Calculated properties

MgCdSi2P4 (I-4), Cu on Cd's site by the study of a defect in DD-RSH-CAM (with r2SCAN's lattice and size correction) -> defect acceptor ionization energy EA − EV from DD-RSH-CAM 1.10 eV, distance of the deepest charge transition level from the closer band edge, calculated with DD-RSH-CAM 1.10 eV
CsDy₅S₈ (C2/m, no. 12), Cs on the Dy site (Cs(Dy)) by the study of a defect in DD-RSH-CAM (with r2SCAN+rVV10's lattice and size correction) (remark: 4f levels left out) -> defect acceptor ionization energy EA − EV from DD-RSH-CAM 1.73 eV
alacranite (As₈S₉) (P2/c, no. 13), H interstitial defect (Hᵢ) by the study of a defect in DD-RSH-CAM (with r2SCAN+rVV10's lattice and size correction) -> defect acceptor ionization energy EA − EV from DD-RSH-CAM 1.84 eV, distance of the deepest charge transition level from the closer band edge, calculated with DD-RSH-CAM 1.10 eV, interstitial H donor level below the CBM (DD-RSH-CAM) 1.10 eV, DD-RSH-CAM formation energy of H_i⁺ at the VBM referenced to H₂ gas -0.07 eV
uzonite (tetraarsenic pentasulfide), H interstitial defect (Hᵢ) by the study of a defect in DD-RSH-CAM (on r2SCAN+rVV10's structures) -> defect acceptor ionization energy EA − EV from DD-RSH-CAM 1.98 eV, distance of the deepest charge transition level from the closer band edge, calculated with DD-RSH-CAM 0.97 eV, interstitial H donor level below the CBM (DD-RSH-CAM) 0.97 eV